Crystal  Functional  Remark  Thermochemical threshold Eth(0 K) [eV]
gas-phase ion-pair formation e⁻ + IrMe(CO)3 → IrMe(CO)2⁻ + CO⁺ + e⁻  PBE0-D3(BJ)//ωB97X-D3(BJ)  not checked against measurements  14.28
the gas-phase dissociative ionization e⁻ + SnH2(CO) → SnH(CO)⁺ + H + 2 e⁻  ωB97M-V//ωB97X-D3(BJ)  not checked against measurements  9.59